Simulation summary

crystal, space group, system, method, remark, result, lab value
Bi₄Zn₃Sb₂(101) surface, "P1̄, No. 2", -, DFT-PBEsol, perhaps lowered by a distortion, surface energy 0.35 J/m2, -
TiGe₄O₁₀, "P1̄, No. 2", -, DFT-HSE06, -, formation energy -1.97 eV/atom, -
Al₄BaSe₇, "Pc, No. 7", -, r2SCAN+rVV10, -, formation energy -1.29 eV/atom, -
pyrochlore Y2Hf2O7, Fd-3m, (110) surface, DFT-r2SCAN, -, ionization energy 5.83 eV, -
Cu₃LaGe, "Cmcm, No. 63", -, r2SCAN+rVV10, -, bulk modulus 103 GPa, -
chalcopyrite cadmium silicon arsenide, -, -, DFT-HSE06, -, theoretical least direct gap 1.43 eV; theoretical band gap with spin-orbit coupling 1.39 eV, "band gap = 1.6 eV (chalcopyrite, 298 K), band gap = 1.6 eV"
Cu₂Li₅Ge₂, "P3̄m1, No. 164", -, r2SCAN+rVV10, -, density 4.17 g/cm³; energy above competing phases 1 meV/atom; cohesive energy 3.03 eV/atom; states at Fermi level 0.14 per eV per atom, -
ZrHf₂N₄, "C2/m, No. 12", -, DFT-r2SCAN, -, net magnetic moment 0.00 μB/atom, -
In6WO12, R-3, -, G0W0 with spin-orbit coupling, -, theoretical band gap 3.76 eV, -
AgZnInTe3, C2221, (011) surface, DFT-r2SCAN, -, surface energy 0.29 J/m2, -
GdMgNi4, F-43m, (111) surface, DFT-r2SCAN, -, adsorption energy of O by r2SCAN -1.77 eV; adsorption energy of C by r2SCAN 1.54 eV; adsorption energy of C less that of O by r2SCAN 3.314 eV, -
Si₄TeSe₃, "Pmn2₁, No. 31", -, DFT-HSE06, -, theoretical band gap 0.35 eV, -
AgGeSiP3, Cm, interstitial H, "the study of a defect (r2SCAN, against HSE06's band edges)", -, "defect's formation energy in mid-gap, under the growth that favours it 1.50 eV", -
WSr₂O₅(001) surface, "Pnma, No. 62", -, band alignment in G0W0 (on r2SCAN's bands), the crystal distorts in a learned potential, ionisation energy by G0W0 5.45 eV; electron affinity by G0W0 0.53 eV, -
CsCl-type CoTi, -, -, DFT-r2SCAN, -, density 6.65 g/cm³; cohesive energy 5.11 eV/atom; states at Fermi level 0.578 per eV per atom, -
Pb7CuGa16Te16Se16, C2, -, DFT-PBEsol, -, net magnetic moment 0.00 μB/atom, -
SnCdAg₂Te₄, "I4̄2m, No. 121", H interstitial, a hydrogen-like model (on r2SCAN's band mass), a hydrogen-like estimate, "defect's donor level by HSE06, below the conduction-band bottom 0.01 eV; defect's deepest level by HSE06, from the nearer band edge 0.01 eV", -
PdTeI, "P4₂/mmc, No. 131", -, r2SCAN+rVV10, -, volume 29.3 Å³/atom, -
Pd₂LaBaSb₂, "P3̄m1, No. 164", -, r2SCAN+rVV10, 36% if the elements aren't told apart, share of the equilibrium shape on its main form of face 23 %, -
sodium tetrachlorobismuthate(010) surface, "P2/c, No. 13", slab: large, the study of adsorption in HSE06 (starting from r2SCAN's structures), -, adsorption energy of N2 by HSE06 -0.11 eV, -
CdMgSi₂P₄, "I4̄, No. 82", Sb-on-Si substitution, "the study of a defect (r2SCAN, against HSE06's band edges)", -, "defect's formation energy in mid-gap, under the growth that favours it 1.06 eV; defect's formation energy in mid-gap on its cheapest site, under the growth that favours it 1.06 eV", -
NbHfSi, "P4/nmm, No. 129", -, DFT-r2SCAN, -, net magnetic moment 0.00 μB/atom, -
NiTiSm, "P4/nmm, No. 129", -, DFT-r2SCAN, -, bulk modulus 92 GPa, -
Co4RuGa, C2/m, -, DFT-r2SCAN, -, volume 12.1 Å³/atom, -